DFT results

- cubic copper (Fm3̄m, No. 225), Co_Cu defect, 12.5% Co doping: LDA+SOC mean density of states in a window of roughly ±0.4 eV centred on EF 0.776 states/eV per atom, net spin magnetization integrated over the cell 0.724 μB, largest atomic spin magnetic moment 0.747 μB, max. abs. orbital moment on a single atom 0.095 μB